First-principles data

| formula | space group | system | functional | result |
|---|---|---|---|---|
| Cd<sub>4</sub>SrBa | F-43m | - | DFT-r2SCAN | density of states within about 0.4 eV of the Fermi energy 0.665 states/eV per atom |
| NbCr | Pm-3m | neutral Nb vacancy, 32-atom cell | r²SCAN-L | density of states within about 0.4 eV of the Fermi energy 1.190 states/eV per atom |
| NbZr<sub>3</sub>C<sub>2</sub>N<sub>2</sub> | P-6m2 | Sb-on-Nb substitution (Sb<sub>Nb</sub>), 1 in 4 | DFT-PBEsol | density of states within about 0.4 eV of the Fermi energy 0.330 states/eV per atom |
| CaCd2SbBr3 | P4/mmm | - | DFT-PBEsol | density of states within about 0.4 eV of the Fermi energy 0.249 states/eV per atom; Hill-averaged shear modulus G<sub>H</sub> 17.19 GPa; isotropic Young's modulus in the Voigt–Reuss–Hill (VRH) scheme 44.88 GPa; Voigt-Reuss-Hill Poisson ratio ν<sub>VRH</sub> 0.305; longitudinal wave velocity of the polycrystalline aggregate 3.482 km s⁻¹; transverse wave speed c<sub>T</sub> in a polycrystalline solid 1.843 km s⁻¹ |
| Ir<sub>4</sub>TiLa<sub>2</sub>Ge<sub>3</sub> | P-4m2 | - | SCAN+rVV10 | density of states within about 0.4 eV of the Fermi energy 0.646 states/eV per atom |
| Zn<sub>3</sub>La<sub>2</sub>Ba | P4/mmm | neutral Zn vacancy (V<sub>Zn</sub>) (13-fold site), 24-atom cell | DFT-r2SCAN | density of states within about 0.4 eV of the Fermi energy 0.895 states/eV per atom |
| MgRuNiAl | F-43m | - | mBEEF | density of states within about 0.4 eV of the Fermi energy 0.383 states/eV per atom |
| CuSr<sub>2</sub>Si | R3m | - | OFR2 | density of states within about 0.4 eV of the Fermi energy 0.652 states/eV per atom |
| InZn<sub>7</sub>Ba<sub>2</sub> | C222 | - | r²SCAN+SOC | density of states within about 0.4 eV of the Fermi energy 0.572 states/eV per atom |
| AuPtCa<sub>2</sub> | Amm2 | - | OFR2 | density of states within about 0.4 eV of the Fermi energy 0.374 states/eV per atom |
| YCo2Ga2 | Cmme | Ti substituting for Y, 1 in 6 | DFT-HSE06 | density of states within about 0.4 eV of the Fermi energy 0.426 states/eV per atom |
| Nb<sub>2</sub>Sr<sub>3</sub>O<sub>7</sub> | I4/mmm | vanadium-on-Nb substitution, 1 in 4 | optB88-vdW | density of states within about 0.4 eV of the Fermi energy 0.229 states/eV per atom; spin polarization near the Fermi level 6.69 %; net spin magnetisation per cell 2.466 Bohr magnetons; highest spin moment of any atom 1.823 Bohr magnetons |
| Fe<sub>3</sub>O<sub>4</sub> | Amm2 | Cu-on-Fe substitution (Cu<sub>Fe</sub>) (site 1 of 2), 1 in 18 | DFT-HSE06 | density of states within about 0.4 eV of the Fermi energy 0.008 states/eV per atom; net spin magnetisation per cell 3 Bohr magnetons; highest spin moment of any atom 4.115 Bohr magnetons |
| Pd14CuBi | Amm2 | neutral Cu-on-Pd antisite (site 2 of 7), 32-atom cell | AM05 | density of states within about 0.4 eV of the Fermi energy 1.291 states/eV per atom |
| PtRh<sub>6</sub>Fe | P4/mmm | - | DFT-r2SCAN | density of states within about 0.4 eV of the Fermi energy 1.196 states/eV per atom; highest spin moment of any atom 3.390 Bohr magnetons |
| WTa<sub>3</sub>Se<sub>8</sub> | Cm | neutral Se vacancy (V<sub>Se</sub>) (site 4 of 8), 36-atom cell | rVV10 | density of states within about 0.4 eV of the Fermi energy 0.384 states/eV per atom |
| D024 Pt<sub>3</sub>Ti | - | Sr-on-Ti substitution (Sr<sub>Ti</sub>) (site 2 of 2), 1 in 12 | vdW-DF3-opt1 | density of states within about 0.4 eV of the Fermi energy 0.491 states/eV per atom |
| Ti<sub>4</sub>Hf<sub>3</sub>N<sub>7</sub> | R-3m | C-on-N substitution (C<sub>N</sub>) (site 1 of 4), 4.76% C | r²SCAN+SOC | density of states within about 0.4 eV of the Fermi energy 0.352 states/eV per atom |
| Y<sub>8</sub>GeSe<sub>3</sub>S<sub>3</sub> | R-3m | neutral interstitial S (S<sub>i</sub>), 30-atom cell | WC | density of states within about 0.4 eV of the Fermi energy 0.397 states/eV per atom |
| InPt<sub>2</sub>ScSr | I-4m2 | Cd-on-In substitution (Cd<sub>In</sub>), 1 in 5 | HSE12s | density of states within about 0.4 eV of the Fermi energy 0.498 states/eV per atom |
| Ta15Ru | Pm-3m | - | HSE03 | density of states within about 0.4 eV of the Fermi energy 1.037 states/eV per atom |
| AlGaS2Te | Cm | - | optB86b-vdW | density of states within about 0.4 eV of the Fermi energy 0.129 states/eV per atom |
| TaZr<sub>7</sub>C<sub>4</sub>N<sub>4</sub> | Pm | - | TM | density of states within about 0.4 eV of the Fermi energy 0.318 states/eV per atom |
| ReW<sub>3</sub>S<sub>2</sub>Se<sub>6</sub> | Pm | neutral Se vacancy (V<sub>Se</sub>) (site 5 of 6), 24-atom cell | DFT-HSE06 | density of states within about 0.4 eV of the Fermi energy 0.051 states/eV per atom |